Computed values

Q: What does GAM give for a thin film exposing the (100) face of Co2 Ni1 W1 (~9 Å thick ({110} of the parent tetragonal lattice), outermost Co replaced by Ir)?
A: The vacuum work function is 4.85 eV.

Task: estimate the HISS result for the (11-20) surface of BaMgBiH in P3m1 (12.0 Å film).
Answer: calculated direct band gap 1.921 eV